Simulation summary

formula & symmetry & method & bulk modulus B [GPa] \\
\hline
MoIr$_{4}$Rh$_{2}$Ga & P4/mmm & PET-MAD-S 1.6 (machine-learned potential) & 272 \\